{"formula": "Be7 F2 H12", "sg": "P3_2", "xc": "r²SCAN", "net magnetic moment μ [μB per atom]": 0.00}
{"formula": "Be1 Se1", "sg": "R3m", "xc": "r²SCAN", "net magnetic moment μ [μB per atom]": 0.00}
{"formula": "Ra7Ba25O32", "sg": "R-3m", "xc": "r²SCAN", "net magnetic moment μ [μB per atom]": 0.00}
{"formula": "C2 O1 Ti4", "sg": "C2/m", "xc": "r²SCAN", "net magnetic moment μ [μB per atom]": 0.00}
{"formula": "InGeSiSb", "sg": "Cc", "xc": "r²SCAN", "net magnetic moment μ [μB per atom]": 0.00}
{"formula": "In4 Se3 Te1", "sg": "R-3m", "xc": "r2SCAN+rVV10", "net magnetic moment μ [μB per atom]": 0.00}
{"formula": "As1 Cu2 K1 Se4", "sg": "I-42m", "xc": "r2SCAN+rVV10", "net magnetic moment μ [μB per atom]": 0.00}
{"formula": "K2 O5 Ti2", "sg": "Pbam", "xc": "r²SCAN", "net magnetic moment μ [μB per atom]": 0.00}
{"formula": "B1 In1 O2", "sg": "P4_1", "xc": "r²SCAN", "net magnetic moment μ [μB per atom]": 0.00}
{"formula": "Ge2 Ru1 Sc2", "sg": "C2/m", "xc": "r²SCAN", "net magnetic moment μ [μB per atom]": 0.00}
{"formula": "As16 Sb3 Si4 Te12 Y1", "sg": "P1", "xc": "r²SCAN", "net magnetic moment μ [μB per atom]": 0.00}
{"formula": "Cd5 Hg5 S6 Se2 Te2", "sg": "I-4", "xc": "r2SCAN+rVV10", "net magnetic moment μ [μB per atom]": 0.00}
{"formula": "LiRh4In5", "sg": "P4/m", "xc": "r2SCAN+rVV10", "net magnetic moment μ [μB per atom]": 0.00}
{"formula": "Bi17 Li1 Mg17 Na18 Rh1", "sg": "Pm", "xc": "r2SCAN+rVV10", "net magnetic moment μ [μB per atom]": 0.00}
{"formula": "Cu21 Ir1 Mg14 Rh6", "sg": "P1", "xc": "r²SCAN", "net magnetic moment μ [μB per atom]": 0.00}
{"formula": "Au1 Mn2 Te6", "sg": "P2_1/c", "xc": "r²SCAN", "net magnetic moment μ [μB per atom]": 0.01}
{"formula": "O12 Sb5 Sm3", "sg": "I-43m", "xc": "r²SCAN", "remark": "4f moments left out", "net magnetic moment μ [μB per atom]": 0.00}
{"formula": "Co1 Li2 N1", "sg": "P4/mmm", "xc": "r²SCAN", "net magnetic moment μ [μB per atom]": 0.00}
{"formula": "RbSr2I5", "sg": "I4/mcm", "xc": "GGA-PBEsol", "net magnetic moment μ [μB per atom]": 0.00}
{"formula": "Cr8PaTiSn7As7O48", "sg": "C2", "xc": "r2SCAN+U", "remark": "the magnetic order is undecided", "net magnetic moment μ [μB per atom]": 0.00}
{"formula": "Hf16 O48 Os1 Zn15", "sg": "R3", "xc": "r²SCAN", "net magnetic moment μ [μB per atom]": 0.00}
{"formula": "Bi4 Ca4 O13 U1", "sg": "P4/m", "xc": "r2SCAN+rVV10", "net magnetic moment μ [μB per atom]": 0.00}
{"formula": "Ag1 Ge2 Ti1", "sg": "P-1", "xc": "r²SCAN", "net magnetic moment μ [μB per atom]": 0.00}
{"formula": "Ru7 Sc8 Te2", "sg": "Pma2", "xc": "r²SCAN", "net magnetic moment μ [μB per atom]": 0.00}
{"formula": "As1 Lu1 O1 Zn1", "sg": "R-3m", "xc": "r2SCAN+rVV10", "net magnetic moment μ [μB per atom]": 0.00}
{"formula": "Ca2 O2 Ru3 Zr4", "sg": "I4/mmm", "xc": "r²SCAN", "net magnetic moment μ [μB per atom]": 0.00}
{"formula": "Cd2 Ge1 Mg1 Te4", "sg": "I-4", "xc": "r²SCAN", "net magnetic moment μ [μB per atom]": 0.00}
{"formula": "Be11 Ni1 Se12", "sg": "Fdd2", "xc": "HSEsol", "net magnetic moment μ [μB per atom]": 0.00}
{"formula": "chalcopyrite MgSiP2", "xc": "HSE", "net magnetic moment μ [μB per atom]": 0.00}
{"formula": "RbGdO2", "sg": "R-3m", "xc": "r²SCAN", "net magnetic moment μ [μB per atom]": 0.00}
{"formula": "Rb8PdI6", "sg": "Pm-3m", "xc": "r2SCAN+rVV10", "net magnetic moment μ [μB per atom]": 0.00}
{"formula": "Al32 Ge4 Na5", "sg": "P4mm", "xc": "r2SCAN+rVV10", "remark": "the magnetic order is undecided", "net magnetic moment μ [μB per atom]": 0.02}